Simulation summary

[r2SCAN] LaNiSb2 (P4/nmm, No. 129): bare conduction-electron plasma energy E_p = 3.78 eV, unscreened plasma energy (minimum over polarisation directions) = 1.70 eV, lowest bulk plasmon energy = 14.78 eV, percentage of solar radiation absorbed by an opaque slab = 44 %, fraction of daylight transmitted by a 10-nm-thick film = 35 %, width of the photon-energy range with hyperbolic dispersion = 0.00 eV
[r2SCAN+rVV10] RbTlAgCl6 (C2): n(Rb 4p) per atom summed over filled states = 6.0, VBM-referenced center of mass of the occupied Rb 4p partial DOS = -8.99 eV, n(Tl 6s) per atom summed over filled states = 1.0, VBM-referenced center of mass of the occupied Tl 6s partial DOS = -6.30 eV, n(Tl 6p) per atom summed over filled states = 1.3, n(Ag 4d) per atom summed over filled states = 9.5
[r2SCAN] TlPdPS4 (I4/mcm, No. 140): r2SCAN gap without SOC = 1.26 eV
[r2SCAN] Y2Rh2Zn (Immm, No. 71): modulus of rigidity (G) = 35.5 GPa, E = 96.4 GPa, Poisson's ratio (μ) = 0.36, D_calc = 7.54 g/cc, bulk modulus B = 112 GPa, universal anisotropy index A^U = 0.83
[r2SCAN+rVV10] RbPSe3 (P3_121, No. 152): formation energy from the elements = -0.6 eV atom⁻¹
[r2SCAN] V2CoGa (Immm, No. 71): bulk modulus B_0 = 174 GPa
[r2SCAN] Sr2LaIn3 (Cmmm, No. 65): reflectivity for light of wavelength 450 nm = 61 %, reflectivity for light of wavelength 550 nm = 63 %, reflectivity for light of wavelength 633 nm = 64 %, reflectivity for light of wavelength 650 nm = 63 %
[r2SCAN] PdPt15Cu4 (P4/mmm, No. 123): bare conduction-electron plasma energy E_p = 5.30 eV, unscreened plasma energy (minimum over polarisation directions) = 4.84 eV, LSPR quality factor −ε′/ε″ (λ = 633 nm) = 0.92, percentage of solar radiation absorbed by an opaque slab = 22 %, fraction of daylight transmitted by a 10-nm-thick film = 19 %, width of the photon-energy range with hyperbolic dispersion = 0.00 eV
[r2SCAN] Cu2Au2In (C2/m, No. 12): formation energy from the elements = -0.1 eV atom⁻¹
[r2SCAN] Rh5Zn4Ga (P4/mmm, No. 123): formation energy from the elements = -0.5 eV atom⁻¹
[HSE06] CsLiNpSe3 (Cmcm, No. 63): computed energy gap = 2.0 eV
[r2SCAN+rVV10] NaEuCl4 (P2/c, No. 13): minimum Eu–Cl interatomic distance = 2.62 Å, minimum Na–Cl interatomic distance = 2.74 Å
[r2SCAN+rVV10] Sr4As2Te (Fd-3m, No. 227): n(As 4s) per atom summed over filled states = 1.8, VBM-referenced center of mass of the occupied As 4s partial DOS = -8.64 eV, n(As 4p) per atom summed over filled states = 5.0, VBM-referenced center of mass of the occupied As 4p partial DOS = -0.51 eV, n(Te 5s) per atom summed over filled states = 1.8, VBM-referenced center of mass of the occupied Te 5s partial DOS = -9.90 eV
[r2SCAN] LaNi2Si2 (P4/nmm, No. 129): interband imaginary permittivity ε″ at 3 eV = 11, interband imaginary permittivity ε″ at 5 eV = 10
[HSE06] RbCrSe2 (R3m, No. 160): computed E_g (direct) = 2.14 eV
[r2SCAN] ZrNiPtZn (F-43m, No. 216): magnitude of the Ni spin magnetic moment with spin-orbit coupling = 0.46 μ_B
[HSE06] Ti2Se3 (P2_1/m, No. 11): computed energy gap = 0.5 eV
[HSE06] IrP4 (P2_1/c, No. 14): computed energy gap = 0.0 eV
[r2SCAN+rVV10] K2Ag2NpTe4 (C2/m): electron effective mass at 7° from the a axis = 2.6 mₑ, conduction-band effective mass along b = 3.9 mₑ, electron effective mass m_e* at 7° from the (001) normal = 12 mₑ
[r2SCAN] Rb2NaBO3 (C2, No. 5): conduction-band effective mass = 0.50 mₑ
[r2SCAN] Y2Ni8P (Amm2, No. 38): μ_0M_s = 0.10 T, degree of spin polarisation at the Fermi energy = -20 %
[r2SCAN] Pt5Cu6Ag (Cmmm, No. 65): reflectivity for light of wavelength 450 nm = 56 %, reflectivity for light of wavelength 550 nm = 57 %, reflectivity for light of wavelength 633 nm = 63 %, reflectivity for light of wavelength 650 nm = 64 %
[r2SCAN+rVV10] Ac2ONBr (I-4m2): energy separation ΔE to the next valence band = 1.13 eV
[r2SCAN] Sc2TiIr5B2 (P4/mbm): formation energy from the elements = -1.0 eV atom⁻¹